* I4/mmm SrO2(001) on C2/c Rb2PaF7(20-1): r²SCAN+rVV10 with HSE06 band edges valence band offset ΔE_v (positive if lower in Rb2PaF7) 3.59 eV, conduction band offset ΔE_c (positive if lower in Rb2PaF7) 2.37 eV
* In in place of Si at the interface of TiSi(101) on Si(001), 1.69×10¹⁴ per cm²: HSE (remark: an idealized interface; the same calculation in r2SCAN failed its lab check) ΔE_seg (bulk Si → interface) -1.25 eV, interface segregation energy with respect to a bulk-like site in TiSi -1.80 eV, relative solute energy in bulk TiSi (solute in bulk Si taken as zero) 0.55 eV, ΔΦ_Bn (doped − undoped) 0.03 eV
* Fm-3m PtSn2(110) on P42/mnm SnO2(100): r²SCAN+rVV10 shortest interatomic distance across the interface 2.05 Å, interface dipole potential step ΔV -1.82 eV
* cubic zirconia(110)/orthorhombic strontium carbonate (101) interface: r²SCAN+rVV10 with HSE06 band edges valence band offset ΔE_v (positive if lower in SrCO3) 0.90 eV, conduction band offset ΔE_c (positive if lower in SrCO3) -0.51 eV
* rhombohedral RbHoO2(10-11) with an orthorhombic ruthenium diboride (110) overlayer: r²SCAN+rVV10 (remark: this method failed a lab check: work of separation) work of interfacial separation 0.31 J/m²
* tetragonal SrTiN2(001) with a rock-salt potassium fluoride (100) overlayer: r²SCAN+rVV10 work of interfacial separation 1.01 J/m², shortest interatomic distance across the interface 2.53 Å, interface dipole potential step ΔV -0.98 eV
* 1L-SnO in contact with Ti2CCl2: r²SCAN+rVV10 ideal work of separation (unrelaxed) 0.182 J/m², interfacial spacing 3.773 Å, contact work function 4.788 eV, shift of the vacuum level caused by the 2D overlayer 0.032 eV
* C49-TiSi2(131)/Si(111):As_Si, interface site, 1.3×10¹⁴ cm⁻²: HSE (remark: an idealized interface; the same calculation in r2SCAN failed its lab check) ΔE vs. main interface site (Si site, Si interior) 1.25 eV, energy difference ΔE (substitutional site in the 3rd Si atomic plane minus main interfacial site) 0.57 eV, substitutional impurity energy in the first atomic plane of silicon, referenced to the principal interfacial site 0.00 eV, energy cost of moving the impurity from the main interface site to a substitutional Si site in the bulk of C49-TiSi2 1.28 eV